SCAN run on As4 Be1 Hg1 Si2 (I-4, tetragonal) (remark: doubtful: it includes the strain energy of another functional's geometry) finished: ΔHf = -0.13 eV atom⁻¹
DFT-r2SCAN run on Cu2 Mg3 Mn3 (Immm, orthorhombic) finished: ΔHf = 0.04 eV atom⁻¹
rVV10 run on Re1 S6 W2 (P-6m2, hexagonal) finished: ΔHf = -0.70 eV atom⁻¹
DFT-r2SCAN run on Al1 Ga1 Ir2 Zr2 (P-6m2, hexagonal) finished: ΔHf = -0.87 eV atom⁻¹
DFT-PBEsol run on Ga6S2OSe6 (Imm2) finished: ΔHf = -0.70 eV atom⁻¹
MACE-MPA-0 (machine-learned potential) run on B2 In1 N4 Sc1 (I-42m, tetragonal) finished: ΔHf = -0.43 eV atom⁻¹
MACE-MPA-0 (machine-learned potential) run on Fe1 Ir1 Sc2 (P4/mmm, tetragonal) finished: ΔHf = -0.54 eV atom⁻¹
DFT-PBEsol run on BaSr4SnS6 (C2/m) finished: ΔHf = -1.87 eV atom⁻¹
DFT-r2SCAN run on Hf3 N6 Ta2 W1 (P3m1, trigonal) finished: ΔHf = -1.37 eV atom⁻¹
DFT-r2SCAN run on La12Ga3Al (P4/mmm) finished: ΔHf = -0.29 eV atom⁻¹
DFT-HSE06 run on Ba1 O8 Pt4 (R-3m, rhombohedral) (remark: doubtful: it includes the strain energy of another functional's geometry) finished: ΔHf = -0.67 eV atom⁻¹
MACE-MPA-0 (machine-learned potential) run on Co2 Fe1 Ga2 Ir2 Zn1 (P4mm, tetragonal) finished: ΔHf = -0.24 eV atom⁻¹
MACE-MPA-0 (machine-learned potential) run on Au1 Ba4 Co1 (C2/m, monoclinic) finished: ΔHf = -0.05 eV atom⁻¹
PET-OMat-S (machine-learned potential) run on CuAl2 (I4/mmm) finished: ΔHf = -0.10 eV atom⁻¹ [experiment: CuAl2 (I4/mcm): formation enthalpy -9.75 kcal/mol (298 K)]
SCAN run on Al1 Ga1 O1 Sc6 (P4_2/mmc, tetragonal) (remark: doubtful: it includes the strain energy of another functional's geometry) finished: ΔHf = -1.02 eV atom⁻¹
DFT (LDA) run on Sn3Pb3S2Te4 (Pm) (remark: doubtful: it includes the strain energy of another functional's geometry) finished: ΔHf = -0.43 eV atom⁻¹
LAK run on Au4 Pt1 Sc5 (P4/mmm, tetragonal) (remark: doubtful: it includes the strain energy of another functional's geometry) finished: ΔHf = -0.88 eV atom⁻¹
DFT-r2SCAN run on Bi1 Ir1 La1 O6 (P-31c, trigonal) finished: ΔHf = -1.78 eV atom⁻¹
MACE-MPA-0 (machine-learned potential) run on Fe8 Ni3 Pt2 Rh3 (Amm2, orthorhombic) finished: ΔHf = -0.07 eV atom⁻¹
DFT-r2SCAN run on Am1 Cl2 (P2_1/c, monoclinic) finished: ΔHf = -2.51 eV atom⁻¹
DFT-HSE06 run on As1 Cu3 Te4 (I-42m, tetragonal) (remark: doubtful: it includes the strain energy of another functional's geometry) finished: ΔHf = -0.12 eV atom⁻¹
WC run on Au4 Ca5 Tl1 (P4/mmm, tetragonal) (remark: doubtful: it includes the strain energy of another functional's geometry) finished: ΔHf = -0.67 eV atom⁻¹
PET-OMat-S (machine-learned potential) run on Cu1 Ni4 Se8 (F-43m, cubic) finished: ΔHf = -0.26 eV atom⁻¹
HSE06+D3(BJ) run on C8H7SbO2 (P2_1, monoclinic) (remark: doubtful: it includes the strain energy of another functional's geometry) finished: ΔHf = -0.04 eV atom⁻¹